Cr2SiO4(111) surface [Fddd] (Cr termination above O) was studied in r2SCAN+U, where its perpendicular relaxation of the outermost chromium atoms away from the slab's central plane equals -0.72 angstrom.